Calculated properties

With r2SCAN+rVV10, we obtain for the reaction O-H* + V(NEtMe)4 → O-V(NEtMe)3* + HNEtMe (first ligand exchange) on hydroxylated (101) surface of α-cristobalite SiO2, 4.9 OH nm⁻², all single silanols (1.63 nm² cell) (remark: this method missed its lab check on barriers; a barrierless path may exist; a higher saddle may lie on the way; the saddle covers only a later part of the step) an activation barrier from the start of the path of 0.08 eV and a saddle-point energy relative to the separated reactants of -1.18 eV.